compound  symmetry  theory  DOS at EF [per eV per atom]
Hf2Te3  C2/m  r2SCAN+rVV10  0.39
Ag₂PdBa₂  C2/m  r2SCAN  0.50